SiC in P63mc, Sn on Si's site at the Si core of the basal 30° Shockley partial, 4H polytype, Burgers vector 1/3⟨1-100⟩, line along ⟨11-20⟩, glide plane (0001), core structure: glide set, with its core atoms paired along the line, one defect per 12.3 Å of line by r²SCAN -> distance from Sn to its nearest atom (in the bulk, charge 0) 2.09 Å, Löwdin charge of Sn (in the bulk, charge 0) 1.09 e, relaxation volume (in the bulk, charge 0) 9.6 Å³
Si in Fd-3m, Sn on Si's site at the Frank partial of interstitial type, Burgers vector 1/3⟨111⟩, line along ⟨110⟩, fault plane (111), core structure: 5/7 ring, with every atom fourfold, one defect per 15.4 Å of line by r²SCAN -> distance from Sn to its nearest atom (in the bulk, charge 0) 2.53 Å, Löwdin charge of Sn (in the bulk, charge 0) 0.17 e, relaxation volume (in the bulk, charge 0) 11.8 Å³
Ru in P6_3/mmc, Sn_Ru at a basal <a>-type edge dislocation, Burgers vector 1/3⟨11-20⟩, line along ⟨1-100⟩, glide plane (0001), one defect per 9.3 Å of line by PBEsol -> distance from Sn to its nearest atom (in the bulk) 2.71 Å, Löwdin charge of Sn (in the bulk) -0.24 e
GaN in P6_3mc, Sn replacing Ga at a screw-type threading dislocation with a c-type Burgers vector, Burgers vector [0001], line along [0001], lowest core structure found, one defect per 10.4 Å of line by r²SCAN -> distance from Sn to its nearest atom (at the core, charge +1) 2.08 Å, Löwdin charge of Sn (at the core, charge +1) 1.34 e, distance of its best site from the core's centre (charge +1) 2.3 Å, excess Voronoi volume of its best site in the clean core (charge +1) 4.3 %